1. Si(001)/SiO<sub>2</sub> interface (model A) with Si hopping via O-Si⁴⁺-O around site 18 (θ(Si-O-Si) = 144°, 154°): hybrid DFT (HSE06) formation energy relative to the atom in crystalline Si 2.92 eV, energy change in the hop 1.30 eV, migration barrier 2.01 eV